[ωB97M-V//r2SCAN+rVV10] gaseous In(OCH3)3 (remark: only r2SCAN+rVV10 has a lab check's verdict): ΔE_dimerization per dimer (negative if bound) = -2.43 eV
[r2SCAN+rVV10] gaseous GaF2Cl: ΔE_dimerization per dimer (negative if bound) = -1.84 eV